1. Mo6Ni7 (R-3m), +3% uniaxial strain along [1-100]: PET-OMAD-S (machine-learned potential) volume 12.6 Å³ per atom
2. CrBiS₂ (chromium bismuth sulfide) (R-3m, No. 166): SevenNet-l3i5 (machine-learned potential) volume 21.8 Å³ per atom